{"formula": "non-crystalline Si3N4 with 4.3 surface NH2 and 4.3 surface NH per square nanometer", "case": "MoCl5 adsorbed on a full inhibitor layer of dichlorodimethylsilane (bound by SiMe2Cl2 + H* → SiC2H6Cl* + HCl; 2.6 per nm²), surface cell area 1.16 nm²", "xc": "transition-state theory on optB88-vdW//r2SCAN+rVV10", "remark": "not checked against measurements; its electronic state is in doubt; one patch of a glass that a learned potential made; the slab has a lower form; with estimated vibrations", "molecular desorption activation energy from the local Arrhenius slope at 400 °C [eV]": 0.64, "base-10 logarithm of the rate constant for desorption of the intact molecule in s⁻¹ at 250 °C": 10.4, "base-10 logarithm of the rate constant for desorption of the intact molecule in s⁻¹ at 400 °C": 11.8, "base-10 logarithm of the rate constant for desorption of the intact molecule in s⁻¹ at 550 °C": 12.6}
{"formula": "amorphous SiO2 film surface with an areal OH density of 4.1/nm²", "case": "bis(cyclopentadienyl)ruthenium adsorbed on a full inhibitor layer of trimethoxy(propyl)silane (bound by Si(nPr)(OMe)3 + H* → SiC5H13O2* + CH4O; 2.8 per nm²), less one molecule per cell,, surface cell area 1.45 nm²", "xc": "transition-state theory on r2SCAN+rVV10", "remark": "not checked against measurements; one patch of a glass that a learned potential made; the slab has a lower form; with estimated vibrations", "molecular desorption activation energy from the local Arrhenius slope at 250 °C [eV]": 0.62, "log10(ν_des / s⁻¹) for desorption of the intact molecule at 250 °C": 16.3, "base-10 logarithm of the rate constant for desorption of the intact molecule in s⁻¹ at 150 °C": 8.9, "base-10 logarithm of the rate constant for desorption of the intact molecule in s⁻¹ at 250 °C": 10.4, "base-10 logarithm of the rate constant for desorption of the intact molecule in s⁻¹ at 350 °C": 11.3}